DFT results

two CsCl-type NiAl(110) electrodes joined by 27.6 O atoms per nm², listed from the bottom up, close-packed rows parallel by r²SCAN (remark: an idealized interface; a lower structure may exist) -> Bader charge transfer per unit area, O (positive when the O donates electrons) -48.2 e/nm²
O-decorated C54 TiSi2(001)/C54 TiSi2(001) interface (3.4 O atoms nm⁻²), listed from the bottom up, close-packed rows parallel, with a the shortest axis and c the longest by r²SCAN (remark: an idealized interface) -> Bader charge transfer per unit area, O (positive when the O donates electrons) -5.7 e/nm²